Task: estimate the r²SCAN result for Hg<sub>8</sub>Cd<sub>7</sub>ReTe<sub>8</sub>S<sub>8</sub> (P1, No. 1).
Answer: incompressibility 41 GPa

Q: What does r2SCAN+D4 give for NbWSeS3 (Pm)?
A: The enthalpy of formation is -1.00 eV atom⁻¹.